First-principles data

crystal, symmetry, system, method, remark, result, experimental value
InAl₃B₂N₆, No. 156, -, PET-MAD-S 1.6 (machine-learned potential), -, volume 9.7 Å³/atom, -
RuPt₂NiSi₂, No. 166, -, PET-OMat-S (machine-learned potential), without LO-TO splitting, highest zone-center phonon 348 cm-1, -
LiZn₂InS₄, No. 121, at 0.5 GPa, GGA-PBE, -, electron effective mass 0.23 m_e, -
tetragonal PbTiO₃, No. 99, +2.4% uniaxial strain along [110], GGA-PBEsol, doubtful; without LO-TO splitting, highest zone-center phonon 620 cm-1, "unstrained PbTiO3 (tetragonal, P4mm): highest zone-centre phonon 794 cm⁻¹ (single crystal, A1(LO3) mode, Raman)"
Al2PAs, R3m, -, RPBE, -, electron effective mass 0.33 m_e, -
10H-ZnS, -, +1.5% biaxial strain in the (0001) plane, GGA-PBEsol, -, lattice constant a 3.844 Å; lattice constant c 30.66 Å; density 4.123 g/cm³; mean distance to the nearest neighbour 2.326 Å; shortest distance from Zn to its first shell of neighbours 2.324 Å; longest distance from Zn to its first shell of neighbours 2.341 Å, "unstrained ZnS (wurtzite 10H, P63mc): a = 3.824, c = 31.2 Å; unstrained ZnS (α, wurtzite, P63mc): density 4.08 g/cm³"
diamond-cubic Ge, Fd-3m, -, GGA-PBEsol, without LO-TO splitting, highest zone-center phonon 289 cm-1, "highest zone-centre phonon 300.7 cm⁻¹ (diamond, single crystal, 298 K, Raman scattering)"
Ag2NiSn, Pmm2, -, SevenNet-l3i5 (machine-learned potential), -, shear modulus (Hill average) 18.58 GPa; Young's modulus (Hill average) 52.76 GPa, -
BaSrTi₂O₆, No. 38, +1.2% biaxial strain in the (001) plane, GGA-PBEsol, -, "energy relative to the unstrained cell 3.883 meV/atom; mean in-plane stress, positive in tension 4.145 GPa", -
GeBi₂Te₄, -, ultrathin sheet, GGA-PBEsol, -, ionization potential 5.16 eV, -
PtNi₂, No. 71, -3% uniaxial strain along [100], GGA-PBEsol, -, lattice constant a 2.553 Å; lattice constant b 3.621 Å; lattice constant c 7.755 Å; density 14.48 g/cm³; mean distance to the nearest neighbour 2.542 Å; shortest distance from Pt to its first shell of neighbours 2.553 Å, -
alpha-SeBr, -, +1.6% biaxial strain in the (010) plane, rev-vdW-DF2, -, electron effective mass 0.77 m_e, -
MgGe₃Cd₂O₆, No. 99, at 3 GPa, rev-vdW-DF2, doubtful, hole mass (harmonic mean over directions) 1.762 m_e, -
ZnIn2, I4/mcm, +2.4% uniaxial strain along [001], PBE+D3(BJ), -, calculated band gap 0.00 eV, -
elpasolite Rb₂KInF₆, -, -, r²SCAN, -, hole mass (harmonic mean over directions) 2.227 m_e, -
MoSSe, No. 187, +0.8% biaxial strain in the (0001) plane, PBE+D3(BJ), -, "energy relative to the unstrained cell 1.651 meV/atom; mean in-plane stress, positive in tension 1.953 GPa", -